Calculated properties

Q: What does r2SCAN+U give for orthorhombic MnCr2VO8 in Cmmm, #65?
A: The minimum V–O interatomic distance is 1.87 Å, the minimum Mn–O interatomic distance is 1.88 Å and the minimum Cr–O interatomic distance is 1.91 Å.

Task: estimate the r²SCAN result for hexagonal Y2RhGa3 in P63/mmc, #194.
Answer: minimum Rh–Ga interatomic distance 2.66 Å and minimum Y–Ga interatomic distance 3.05 Å

Task: estimate the r²SCAN result for monoclinic Mg6PdGa3 in P21/m, #11.
Answer: minimum Mg–Pd interatomic distance 2.69 Å and minimum Mg–Ga interatomic distance 2.78 Å

Q: What does r²SCAN give for cubic TiRuZn4 in F-43m, #216?
A: The distance between nearest zinc atoms is 2.43 Å, the minimum Ru–Zn interatomic distance is 2.85 Å and the minimum Ti–Zn interatomic distance is 2.85 Å.

Task: estimate the r2SCAN+rVV10 result for tetragonal Cs5Br4Cl in I4/mmm, #139.
Answer: minimum Cs–Cl interatomic distance 3.49 Å and minimum Cs–Br interatomic distance 3.57 Å

Q: What does r2SCAN+rVV10 give for tetragonal Cs3ZnCl5 in I4/mcm, #140?
A: The minimum Zn–Cl interatomic distance is 2.26 Å and the minimum Cs–Cl interatomic distance is 3.40 Å.

Q: What does r²SCAN give for orthorhombic NiPd5Zn6 in Cmmm, #65?
A: The minimum Ni–Zn interatomic distance is 2.57 Å and the minimum Pd–Zn interatomic distance is 2.57 Å.

Task: estimate the r2SCAN+U result for monoclinic Li4CuCo5O12 in C2, #5.
Answer: minimum Co–O interatomic distance 1.85 Å, minimum Cu–O interatomic distance 1.97 Å and minimum Li–O interatomic distance 2.08 Å